- PtMoS2Te2 (P-6m2, No. 187): PBE (remark: doubtful: it includes the strain energy of another functional's geometry) formation energy 0.0 eV/atom